crystal & space group & functional & electric field gradient V$_{zz}$ at Sr [×10²¹ V/m²] & (V$_{xx}$ − V$_{yy}$)/V$_{zz}$ at the Sr site & Sr NQCC (absolute value) [MHz] & frequency of the uppermost Sr NQR line [MHz] \\
\hline
Ga$_{12}$Pt$_{6}$Sr & #166 & r²SCAN & -3.09 & 0.00 & 22.8 & 3.80 \\